First-principles data

- rhombohedral TiTaAuC [R3m]: PET-MAD-S 1.6 (machine-learned potential) formation energy -0.65 eV per atom
- tetragonal AuCuInGaSe4 [I-4]: HSE06 calculated band gap 0.59 eV
- V2C [R-3m]: LDA (remark: without LO-TO splitting) highest zone-center phonon frequency 752 cm⁻¹
- In2AlPSb2 [Imm2]: PBEsol volume 29.3 Å³ per atom
- SrIrCuZn [R3m], -1.5% uniaxial strain along [1-100], other dimensions held: r2SCAN (remark: without LO-TO splitting) highest zone-center phonon frequency 254 cm⁻¹
- SrPbBr2Cl2 [P-4m2]: MS1 calculated band gap 3.08 eV
- hexagonal SrCuSi [P63/mmc]: r2SCAN-L (remark: doubtful: the average over energy may be far from the value at the Fermi level itself, and can even change the other way) density of states within about 0.2 eV of the Fermi level 0.717 states/eV per atom
- hexagonal NaNbS2 [P-6m2]: SCAN (remark: doubtful: it includes the strain energy of another functional's geometry) formation energy -1.44 eV per atom
- Mg3TaRh4 [R-3m]: rMS-RPBEl density of states within about 0.2 eV of the Fermi level 0.304 states/eV per atom
- Y2Ni2Te [P-6m2]: PBEsol resistivity at 300 K 87.5 μΩ cm
- rhombohedral Ca2HgZnTe4 [R3m]: vdW-DF2 volume 41.5 Å³ per atom
- orthorhombic ordered AuTe0.5S0.5 [Cmc21]: AM05 (remark: doubtful: it relaxed to a cell whose proportions differ from the given one's by over 8%) density of states within about 0.2 eV of the Fermi level 0.270 states/eV per atom